DFT results

crystal & space group & system & method & result \\
\hline
LaO(NO3) & Pcca & (101) surface & HSE06, with the vacuum from r2SCAN & ionisation energy by HSE06 7.54 eV; electron affinity by HSE06 2.79 eV \\
monoclinic Co$_{8}$Mo$_{6}$WTiSi$_{8}$ & Pm & - & r²SCAN & density 8.65 g/cm³; energy above competing phases 9 meV/atom; cohesive energy 5.52 eV/atom; states at Fermi level 0.59 per eV per atom \\
Mg10Ni5Sc4O21 & C2/m & - & HSE06 & calculated band gap 5.27 eV \\
Al(SO$_4$)F & P$\bar{1}$, no. 2 & - & r²SCAN & calculated band gap 7.31 eV \\
Gd2TiO5 & Pnma & - & a learned potential, harmonic, on a structure that the potential relaxed and DFT didn't & lowest optical phonon at Γ (negative if imaginary) by a learned potential 71 cm⁻¹; highest phonon at Γ without the LO shift by a learned potential 850 cm⁻¹; lowest phonon among the waves that double the cell (negative if imaginary) by a learned potential 43 cm⁻¹; most imaginary phonon (negative, or 0 if there is none) by a learned potential 0 cm⁻¹; top of the phonon spectrum by a learned potential 860 cm⁻¹; mean phonon frequency by a learned potential 343 cm⁻¹ \\
LiRuAlSi & P4mm, no. 99 & - & r²SCAN & shear modulus 97.8 GPa; Young's modulus 234 GPa \\
K$_3$Ta$_3$Si$_2$O$_{13}$ & P$\bar{6}$2m, no. 189 & - & HSE06 & magnetic moment 0.00 μB per atom \\
Cd2Zr3O8 & C2/m & - & r²SCAN & formation energy -2.87 eV per atom \\
SbAs3Se6 & P21/m & - & r2SCAN+rVV10 & shear modulus 11 GPa; Young's modulus 30 GPa \\
RbHfZr$_2$TaN$_5$ & P3m1, no. 156 & - & r²SCAN & magnetic moment 0.00 μB per atom \\
TiNF & Pmmn, no. 59 & - & rev-vdW-DF2 & volume 11.7 Å³ per atom \\
Nb$_{12}$InSi$_4$C$_6$Bi(0001) slab & P$\bar{6}$, no. 174 & - & r²SCAN & surface energy 1.36 J/m² \\